Computed values

| compound | space group | case | functional | remark | result |
|---|---|---|---|---|---|
| (101) surface of α-cristobalite SiO2 with 4.9 Q³ silanols/nm² | - | band of the symmetric Ru-C stretch of CH bonded to two C and Ru (mixed with the skeletal bend at Ru bonded to seven C and O; one mode per cell) at the reacting site after the step O-H* + RuCpEt(CO)2 → O-Ru(C5H5)(CO)2* + C2H6, cell area 1.6 nm² | r2SCAN+rVV10 | such values missed their lab check in r2SCAN+rVV10; the product may have lower forms; less sure, as it couples to atoms that were held | harmonic frequency 311 cm⁻¹; vibrational wavenumber in the harmonic approximation with hydrogen exchanged for deuterium 295 cm⁻¹ |
| zincblende aluminum monophosphide | - | Al-site Ir | DD-RSH-CAM | - | d_min(Ir–P), q = -1 2.33 angstrom; distance of the Ir atom from the lattice site, charge -1 0.01 angstrom |
| hexagonal niobium disilicide | P6222 | migration of the C interstitial, highest saddle point for diffusion in the (001) plane, C coordinated by 2 Si and 1 Nb | r2SCAN | - | d_min(C-Si) 1.77 angstrom; d_min(C-Nb) 2.24 angstrom; C offset from the nearest ideal Si position 1.32 angstrom; jump length of C 1.99 angstrom |
| the aqueous cleavage of the Si-O bond of Si(OH)F2-OH by water (helped by H3PO4) | - | 3 further explicit waters, etchant at 1 mol/L, associative path | B3LYP-D4/C-PCM | this method missed its lab check | free energy rise between the two structures that determine the ωB97M-V barrier (25 °C) 28.2 kJ/mol |
| the reaction H2O* → OH* + H* on Ir(211) precovered with 1.6 (Cp) per nm² | - | 1.82 nm² cell | rev-vdW-DF2 | - | breaking O-H bond distance at the TS 1.38 angstrom; TS imaginary mode frequency with a frozen slab (absolute value) 1105 cm⁻¹; q_ads(TS), net Bader charge -0.19 e; ZPVE correction to the forward barrier height -0.18 eV |
| amorphous InGaZnO4 cooled from the melt at 270 K/ps | - | O atom (bonded to 1 In and 2 Ga; 3.68 Å from the defect) at an O vacancy with one H 2.1 Å away (charge -1; as H on metal; the missing O was bonded to 1 Ga and 3 Zn; the metals nearest to the vacant site are Ga at 1.7 Å, Zn at 1.8 Å, Zn at 2.0 Å, Zn at 2.6 Å and Zn at 2.7 Å) | HSE06 on r2SCAN geometries | such values missed their lab check; a learned potential made the glass; it may ionize in a larger cell; metals trap two of the electrons, and in HSE06 such forms are almost never as stable as charge +1; includes a lasting rearrangement of the glass | electric quadrupole coupling constant C_Q of the O-17 nucleus 4.54 MHz |
| substitution of Si by Mo at the coherent interface formed by C54 TiSi2(001) and the O-terminated (0001) surface of α-quartz SiO2 | - | substituting on the most open Si site, one solute atom per 0.59 nm², matched at 1:1 surface cells, rotated by 0.1°, SiO2 strained by -2.9% and -3.4%, with a the shortest axis and c the longest | r2SCAN | not checked against measurements; an idealized interface, with no sites tried inside the SiO2; may not be fully relaxed | impurity segregation energy with respect to a substitutional lattice site in bulk TiSi2 (negative if bound) -0.67 eV |
| bare monoclinic HfO2(001) | - | C atom (bonded to 3 H and N; C-N 1.46 Å; one of 2 alike) of intact adsorbed SiMe2(NMe2)2, coverage 0.95 per nm² | r2SCAN ΔSCF on r2SCAN+rVV10 geometries | its lab check passed, but had no case like this; the surface is metastable, as it has a lower form; a bond of the surface opens | C 1s core-level binding energy (CLBE, from the surface's pre-adsorption vacuum level, aligned to one measured peak) 291.26 eV |
| Ni(tmeda)Cl2 adsorbed on Al-terminated Ni2Al3(10-11) | - | tmeda: tetramethylethylenediamine | r2SCAN+rVV10//rev-vdW-DF2 | the same calculation in rev-vdW-DF2 missed its lab check; may be bound too weakly, as this method favours another spin | ΔE_ads (negative for stable adsorption) -4.47 eV; ΔEf (vs. Ni(s), CH4(g), NH3(g), HCl(g), H2(g)) 0.61 eV |
| the reaction SiCl4* → SiCl3* + Cl* on Si-terminated tetragonal MoSi2(112) precovered with 3.6 (Cp) per nm² | - | 1.65 nm² cell | optB88-vdW//rev-vdW-DF2 | the same calculation in rev-vdW-DF2 missed its lab check on clean surfaces' barriers; the barrier may be too high, as the path starts above the reactants' lowest state; the layer rearranges into a higher form than its reference, and a lower one may exist; the search may have missed a lower arrangement of the layer; the saddle is mainly another motion than the bond's breaking | activation barrier relative to the adsorbed reactant 2.81 eV; ETS relative to the gas-phase reactant 2.29 eV |
| Mn substituting for Si at the coincidence interface of tetragonal MoSi2(110) with Ta-terminated WC-type TaN(0001) | - | one solute atom per 0.71 nm², matched at 4:9 surface cells, rotated by 0.1°, TaN strained by 2.8% and 2.5% | PBEsol | the same calculation in r2SCAN missed its lab check; an idealized interface, with no sites tried inside the TaN; the conductor would break within itself first | Δ(2γ_int) per solute atom in the Rice-Wang model, solute on the MoSi2 fracture surface (negative = embrittling) -0.12 eV |
| reaction Ru(tmm)(CO)3* → Ru(tmm)(CO)2* + CO* on Al-terminated RuAl(100) precovered with 5.0 C2H5 per nm² | - | 1.61 nm² cell, tmm: trimethylenemethane | RPBE//rev-vdW-DF2 | DFT didn't follow the whole path | ETS relative to the gas-phase reactant 4.71 eV |
| cubic GaAl3P4 | P-43m | Al-site Re, alloy with an ordered atomic arrangement | G₀W₀@r2SCAN + r2SCAN relaxation energies | spin-orbit coupling matters here, and is left out; less sure for a partly filled d or f shell; not converged with the cell's size; not checked against measurements | transition level ε(1+/0) measured from the VBM 1.08 eV; acceptor ionization energy (0/1-) 2.29 eV |
| bilayer of H-MoSTe (S-Mo-Te from the bottom) on H-MoSTe (Te-Mo-S from the bottom) sliding from AbA BaB to AbA CbC stacking | - | anion positions in capital letters, lowest atomic plane first | LDA | not checked against measurements | lattice parameter fixed to that of the isolated monolayer 3.292 angstrom |
| the gas-phase reaction CH2CHNCCH2 → CH2CN + CH2CH | - | - | a collision-limit estimate on ωB97M(2)//PBE0-D3(BJ) with Lindemann falloff | not checked against measurements | log10(k_max / s⁻¹) at 300 °C in 100 Pa N2, with k_max an upper bound on the rate constant -7.2 |
| H at an interstitial site in amorphous In-Al oxide (In:Al = 2:1 at. ratio) | - | average over sites | HSE06 | a learned potential made the glass; probably too shallow; leaves out levels buried in the valence band, so may be too shallow | filled Kohn-Sham level of H relative to the conduction band minimum, charge -1 -2.10 eV |
| second intermediate in the cleavage of the Si–O bond of the SiO2 cluster model Si(OH)2F-OSiH3 by HF2⁻ in aqueous solution | - | 4 further explicit waters, etchant at 1 mol/L, associative path; at this point: adduct | ωB97M-V/SMD//B3LYP-D4 | - | WBI of the Si–O bond to the leaving group 0.35; IAO charge on the central Si atom 1.97 e; IAO atomic charge on the departing O atom -0.86 e |
| Cl interstitial in an Ru(0001)-electroded amorphous Al2O3 stack | - | 2.0 Å from the terminating plane of the electrode at interface 1, density per area 10.5×10¹³ cm⁻² | r2SCAN | one site in one model; not checked against measurements | formation energy at the metal gate Fermi level, chemical potential from Cl2 molecules -2.59 eV |
| hydroxylated (-111) surface of monoclinic ZrO2 with 4.5 bridging OH groups per nm² | - | surface O atom (bonded to 3 Zr, and to Hf of the adsorbate; 1.1 Å below the adsorbate-free surface's top heavy atom; one of 2 alike) beside the adsorbed product of the step O-H* + O-Hf(NMe2)3* → (O)2Hf(NMe2)2* + HNMe2 (earlier: Hf(NMe2)4 binds at O-H and loses NMe2 as HNMe2), surface coverage 0.75 nm⁻² | r2SCAN on r2SCAN+rVV10 geometries | the product may have lower forms | Bader charge on O in the ground state -1.36 e; final-state Bader charge of O, including the core-hole charge -0.84 e; range (max − min) of O 1s shifts over like atoms in the initial-state approximation 0.19 eV |
| the aqueous equilibrium [Hf(OH)4(H2O)2] + C6H5NO2 ⇌ [Hf(C6H4NO2)(OH)3(H2O)2] + H2O | - | ligand, in any protonation state: picolinate | ωB97M-V/SMD//B3LYP-D4 with no outer waters | not checked against measurements, and ωB97M-V/SMD's mean absolute error on binding constants is 9.3 log units | decadic logarithm of Keq at 25 °C 6.4; ΔG°_rxn(25 °C) -36.5 kJ/mol |
| inward diffusion of H at the stepped Rh(211) surface | - | the most weakly bound atom of an adsorbed layer of 15.5 H atoms/nm² (11 per cell), with the others left on the surface, from its most stable site up to 2.15 Å deep to that 2.15 to 4.3 Å deep, no tunneling | r2SCAN+rVV10 + harmonic transition-state theory on rescaled rev-vdW-DF2 geometries and vibrations | not checked against measurements; the slab may have a lower magnetic state | log₁₀[k(200 °C)/s⁻¹] 7.3; log₁₀[k(300 °C)/s⁻¹] 8.3; log₁₀[k(400 °C)/s⁻¹] 9.0 |
| amorphous 3:1:1 indium-gallium-zinc oxide | - | O atom (bonded to 3 In and 1 Zn; 2.70 Å from the defect) at an O vacancy holding one H (charge +1; as H on metal; the missing O was bonded to 2 In, 1 Ga and 1 Zn; nearest metals Ga at 1.7 Å, In at 2.2 Å, In at 2.3 Å, Zn at 2.7 Å and Ga at 3.2 Å) | r2SCAN | not checked against measurements; a learned potential made the glass; includes a lasting rearrangement of the glass; without the cell's charged background, about 0.2 eV higher per unit of positive charge; with the core hole its sign may differ | initial-state O 1s core-level binding energy shift relative to the O average in the defect-free film 0.52 eV; O 1s BE shift (initial state only, same atom, defective minus pristine) -0.01 eV |
| amorphous Ga-Zn oxide (Ga:Zn = 1:5) | - | Zn atom (bonded to 4 O; 3.26 Å from the defect) at an O vacancy (charge 0; the missing O was bonded to 4 Zn; nearest metals Zn at 1.6 Å, Zn at 1.7 Å, Zn at 1.7 Å, Zn at 2.0 Å and Zn at 3.1 Å) | r2SCAN | such values missed their lab check; a learned potential made the glass | nuclear quadrupole coupling constant C_Q of ⁶⁷Zn 28.4 MHz; EFG tensor asymmetry 0.61 |
| regular Si-O bond near the interface of Al2O3 on 4H-SiC(0001) | - | 0.0 Å into the amorphous Al2O3 from interface 1, the Si face, (0001), of 4H-SiC against Al2O3, total charge 0, reaction: Si-O + H2 → Si-H + H-O | r2SCAN + transition-state theory with a kT/h prefactor | one path at one site in one model; not checked against measurements | lg(kf/s⁻¹), ZPE-corrected, at 125 °C -17.8; lg(kf/s⁻¹), ZPE-corrected, at 400 °C -5.0; log10 of the ZPE-corrected reverse rate constant in s⁻¹ at 125 °C -0.6; log10 of the ZPE-corrected reverse rate constant in s⁻¹ at 400 °C 5.1 |
| zinc-blende SiGe | F-43m | Ni on Si's site, an ordered alloy, in its lowest form at each charge | DD-r2SCAN | not checked against measurements | ΔV_rel (q = +1, EF = EV) -4.4 Å3; relaxation volume in charge state +1 with the Fermi level at the conduction band minimum -7.1 Å3; biaxial strain coefficient of the defect formation energy ((001) plane, tensile positive), lowest value over all orientations, charge state +1, Fermi energy at the valence-band edge -7 meV/%; largest (most positive) strain derivative of the formation energy among defect orientations, (001) biaxial tension, charge state +1, Fermi level at the valence band maximum 107 meV/%; lowest slope of formation energy vs. tensile strain among defect orientations, uniaxial stress along [110], charge +1, Fermi level at the valence band maximum -3 meV/%; maximum strain derivative of the defect formation energy over orientations, uniaxial tension along [110], charge state +1, Fermi level at the VBM 52 meV/% |
| cubic metallic silver | Fm-3m | substitutional Na dopant | PBEsol on r2SCAN geometries | not checked against measurements | solution energy of Na relative to bulk Na 0.16 eV |
| rocksalt magnesium monoxide | - | Mg-site B paired with Mg-site B, charge -1, spin 1/2, about C2v symmetry, nucleus: O with 1 B at 1.50 Å and 5 Mg at 2.10 to 2.24 Å, 1.5 Å from the atom with the most spin, mean of 2 alike | PBEsol on HSE06 geometries | - | Fermi contact hyperfine coupling a_iso of ¹⁷O 0.47 MHz; axial component of the ¹⁷O hyperfine tensor, (A∥ − A_iso)/2 -6.00 MHz; quadrupolar coupling constant χ of oxygen-17 -3.61 MHz; spin-up minus spin-down electron count in the atom's Voronoi cell 0.035 electrons |
| cubic platinum dialuminide | Fm-3m | free-standing (100) slab, 3.15 nm thick,, 21-atomic-layer slab with two Al-terminated surfaces | r2SCAN | - | relaxed interlayer distance between layers 1 and 2 from the top 1.307 angstrom; relaxed interlayer distance between layers 2 and 3 from the top 1.563 angstrom; relaxed interlayer distance between layers 3 and 4 from the top 1.478 angstrom |
| reaction Al(iPr-amd)(CH3)* → Al(iPr-amd)* + CH3* on Co(0001) | - | iPr-amd: N,N'-diisopropylacetamidinate | RPBE//rev-vdW-DF2 | - | activation barrier relative to the adsorbed reactant 1.97 eV |
| cubic gallium monoarsenide | F-43m | substitutional Bi on the As site at the Ga core of the Lomer edge dislocation, Burgers vector 1/2⟨110⟩, line along ⟨110⟩, glide plane (001), core structure: 5/7 ring, one defect per 16.0 Å of line | r2SCAN | this method missed its lab check in Si; the clean dislocation would itself be charged; the crystal between the cell's cores is strongly sheared | defect–dislocation binding energy for q = 0, positive for attraction 1.09 eV |
| Si42C10O64 model of amorphous silicon oxycarbide containing 9 at.% carbon and no hydrogen | - | reaction Si-O + HBr → Si-Br + H-O of one molecule with one Si-O bond, scission of one 1.65 Å bond chosen for its low-lying transition state, with 3 O and 1 C around the attacked silicon and 2 Si subtending 92° at the leaving oxygen | rev-vdW-DF2 on r2SCAN+rVV10 geometries | barely checked against measurements; the glass is a bond-switching model; probably about 0.2 eV too low, to judge by coupled cluster on molecules; the highest of 2 saddles | TS energy (relative to the isolated molecule and bare glass) -0.01 eV; E_act with respect to the molecule's most favorable state next to the bond 0.49 eV |
| bare AlN(10-10) | - | ordered monolayer of the phosphonic acid C6H7O3P (R-PO(OH)2 → RPO3H* + H*, R = phenyl, H* on a surface anion), 2.59 molecules per nm², 2 per cell | optB88-vdW on rev-vdW-DF2 geometries | not checked against measurements; protons moved, so the layer isn't quite the equation's product | monolayer formation energy per molecule from the uncoated substrate and the vapor (negative values favorable) -6.91 eV |